DFT results

With DFT-r2SCAN, we obtain for half-Heusler VCoSb a calculated energy gap of 0.00 eV.
With DFT-r2SCAN, we obtain for NiIn3 (I4/mmm) a ρ_calc of 7.75 g cm⁻³, an energy above the lowest-energy combination of other phases of 18 meV/atom, an E_coh per atom of 3.10 eV per atom and a D(E_F) of 0.34 per eV per atom.